Pt5Ag3 (Cm), neutral platinum vacancy (site 3 of 3), supercell size: 32 atoms / r²SCAN / density of states within about 0.4 eV of the Fermi level 0.699 states/eV per atom
SrMgPd2Ga (I-4m2), neutral strontium self-interstitial, supercell size: 25 atoms / GGA-PBEsol / density of states within about 0.4 eV of the Fermi level 0.443 states/eV per atom
W5GeSi9 (I4mm), niobium-for-tungsten substitution (site 1 of 5), Nb doping level: 5% / r²SCAN / density of states within about 0.4 eV of the Fermi level 0.140 states/eV per atom
TiIrAu (C2/m), nickel-for-iridium substitution, substituted fraction x = 1/12 / r²SCAN+rVV10 / density of states within about 0.4 eV of the Fermi level 0.554 states/eV per atom
TaRu6Al5 (C2/m) / DFT-LDA / density of states within about 0.4 eV of the Fermi level 0.656 states/eV per atom
zirconium(IV) telluride (ZrTe2) (C2/m) / r²SCAN / density of states within about 0.4 eV of the Fermi level 0.317 states/eV per atom / shear modulus (Hill average) 29.91 GPa / Young's modulus (Hill average) 75.90 GPa / Poisson's ratio (Hill average) 0.269 / longitudinal speed of sound in a polycrystal 3.666 km/s / transverse speed of sound in a polycrystal 2.062 km/s
La2Pt4NiGa3 (P-4m2), neutral nickel antisite on the platinum site (site 3 of 3), supercell size: 30 atoms / HSE / density of states within about 0.4 eV of the Fermi level 0.425 states/eV per atom
LaPd4Zn8 (C2/m), gallium-for-zinc substitution (14-fold site), substituted fraction x = 1/16 / r²SCAN+rVV10 / density of states within about 0.4 eV of the Fermi level 0.418 states/eV per atom